Simulation summary

- MgLaPS (space group R-3m, #166): DFT-r2SCAN B0 63 GPa